Calculated properties

BaSrAg2Zn2 (P-3m1) was studied in PBEsol, where its bulk modulus equals 38 GPa.
H8N2IBr (P4mm) was studied in vdW-DF2, where its bulk modulus equals 12 GPa.
LaSc2NO2 (P-3m1) was studied in SevenNet-l3i5 (machine-learned potential), where its bulk modulus equals 147 GPa.
Within PET-OMAD-S (machine-learned potential), Ta2PdAl3 (P63/mmc) is found to have a bulk modulus of 166 GPa.
Ta6PdRhPt4 (I4/mmm) was studied in PET-MAD-S 1.6 (machine-learned potential), where its bulk modulus equals 230 GPa.
Fe2Co8Ni5Pd (Cm) was studied in PET-OMat-S (machine-learned potential), where its bulk modulus equals 162 GPa.
Ca6SnSiO2 (Fm-3m) was studied in SevenNet-l3i5 (machine-learned potential), where its bulk modulus equals 62 GPa.
Cd2Hg3S2Te3 (R3m) was studied in PBEsol, where its bulk modulus equals 46 GPa.
Within HSE06, BaRa3Te4 (Pm-3m) is found to have a bulk modulus of 29 GPa.
Within PBEsol, MgPb3Sn2Se6 (P3m1) is found to have a bulk modulus of 56 GPa.
Within PBE0, CaMg3F8 (Immm) is found to have a bulk modulus of 89 GPa.
Mg2Cd2ZnS5 (Cm) was studied in PBEsol, where its bulk modulus equals 62 GPa.
Sc2VAlO6 (R3) was studied in PBEsol, where its bulk modulus equals 199 GPa.
Within MACE-MPA-0 (machine-learned potential), Hf2Ta2V3C7 (R3m) is found to have a bulk modulus of 306 GPa.
LaScPt2Ge2 (P-3m1) was studied in PET-OMAD-S (machine-learned potential), where its bulk modulus equals 117 GPa.
Within PBEsol, In2Ga2AlSb5 (I-4m2) is found to have a bulk modulus of 47 GPa.
CrNi5 (P4/mmm) was studied in SevenNet-l3i5 (machine-learned potential), where its bulk modulus equals 220 GPa.
In4GaAl3Sb8 (Cm) was studied in PET-OMAD-S+D3(BJ) (machine-learned potential), where its bulk modulus equals 50 GPa.
Within r2SCAN, Hf2Zr2PtAu3 (I4mm) is found to have a bulk modulus of 148 GPa.
PbSn3Se4 (Cmmm) was studied in r2SCAN, where its bulk modulus equals 52 GPa.
Zn5SeTe4 (I-4m2) was studied in PBEsol, where its bulk modulus equals 53 GPa.
Within PET-OMAD-S (machine-learned potential), La2Cu7AgSi4 (Cm) is found to have a bulk modulus of 113 GPa.
Within r2SCAN, Sr2CuSb (I4/mmm) is found to have a bulk modulus of 37 GPa.
Within MACE-MPA-0 (machine-learned potential), PtCoCu2 (I-4m2) is found to have a bulk modulus of 164 GPa.